First-principles data

## I-43d Bi4Si3O12 (100)/I-42m NiSi3P4 (100) interface
r2SCAN+rVV10 with HSE06 band edges results
valence offset (film less substrate): -2.17 eV

## R-3m SnSb2Te4 (0001)/C2/c Ta2O5 (100) interface
r2SCAN+rVV10 with HSE06 band edges results
valence offset (film less substrate): 4.17 eV
conduction offset (film less substrate): -0.30 eV

## Pmc21 AlGaN2(010) [wurtzite (10-10)] on C2/c ZnSiO3(100)
r2SCAN+rVV10 with HSE06 band edges results
valence offset (film less substrate): 1.31 eV
conduction offset (film less substrate): 0.15 eV

## P-4m2 Si3Ge (110) [diamond structure (100)]/Fd-3m Ge (100) interface, fit 2
r2SCAN+rVV10 with HSE06 band edges results
remark: not checked against measurements
valence offset (film less substrate): -0.66 eV
conduction offset (film less substrate): -0.51 eV

## P-31m BaSb2O6 (11-20)/R-3 La4Ti3O12 (0001) interface
r2SCAN+rVV10 with HSE06 band edges results
valence offset (film less substrate): -0.43 eV
conduction offset (film less substrate): -0.06 eV

## Fm-3m CaSe (100)/P6_3/mmc InGaO3 (11-20) interface
r2SCAN+rVV10 with HSE06 band edges results
valence offset (film less substrate): 1.89 eV
conduction offset (film less substrate): 1.44 eV

## P6_3mc GaN (10-10)/6H SiC (0001)A interface, fit 2
r2SCAN+rVV10 results
remark: this method missed its lab check
valence offset (film less substrate): -0.69 eV
conduction offset (film less substrate): -0.73 eV

## F-43m GaAs (111)B/F-43m InP (111)A interface, fit 3
r2SCAN+rVV10 with dielectric-dependent hybrid r2SCAN band edges results
remark: not checked against measurements
valence offset (film less substrate): 0.41 eV
conduction offset (film less substrate): 0.22 eV
expt.: the interface of InP with GaAs: conduction band offset = 0.43 eV (in size)